Calculated properties

In the lab, unstrained Co (β, fcc (A1), Fm-3m) shows a density of 8.7 g/cm³ (291 K).
Q: What does DFT-PBE give for Co [Fm-3m] (+2.4% biaxial strain in the (001) plane)?
A: The density is 8.763 g/cc, the mean nearest-neighbour distance is 2.488 Å, the shortest Co–X distance (X in the first shell) is 2.488 Å, the maximum distance from Co to its first-shell neighbors is 2.555 Å and the strain perpendicular to the (001) plane is -3.014 %.